formula & system & method & remark & change in adsorption energy relative to the clean surface (positive = weaker binding) [eV] \\
\hline
CH$_2$(ad) on a Rh(111) slab preloaded with 1.9 C5H4Et groups per nm² & slab area 1.57 × 10⁻¹⁴ cm² per cell & optB88-vdW//rev-vdW-DF2 & the same calculation in rev-vdW-DF2 missed its lab check on clean surfaces; the clean surface's cell may differ in width & 0.18 \\
CH3CH2I adsorbed on Mo(110) precovered with 1.1 PhMe per nm² & 1.75 nm² cell & rev-vdW-DF2 & this method missed its lab check on clean surfaces; the clean surface's cell may differ in width & 0.10 \\